Calculations on C4Cl4S3 (P-1) with r2SCAN+rVV10 yield a calculated electronic band gap of 1.93 eV. With RPA@r2SCAN, we obtain for HNiS2 (Pmn21) a formation enthalpy of -0.32 eV per atom. Calculations on C₁₂H₈AgN₅O₃ (C2) (pressurized to 4 GPa) with rVV10 (remark: without LO-TO splitting) yield an ω_max(Γ) of 3185 cm^-1. Calculations on CaIrO3-type Ga2O3 (Cmcm) with GGA-PBEsol yield a directionally averaged hole effective mass (harmonic mean) of 1.250 m₀. Calculations on Cu₃As₂O₈ (P1̄) (uniaxial [100] strain of -0.75%) with r²SCAN (remark: not the ground state) yield a magnetic moment of 0.23 μB per atom. With TM, we obtain for Mo₄IrPt₂Ni (Amm2) (remark: doubtful: it includes the strain energy of another functional's geometry) a formation enthalpy of -0.10 eV per atom. Calculations on Hf₂PtS₄Te₂ (P3m1) (fixed Hf₂ZrS₄Te₂ cell) with r²SCAN yield an electronic DOS in a window of about ±0.2 eV centered on the Fermi energy of 0.138 states/eV per atom. With optPBE-vdW, we obtain for ordered NiNbSi₁.₅Ge₀.₅ (P4mm) a formation enthalpy of -0.12 eV per atom.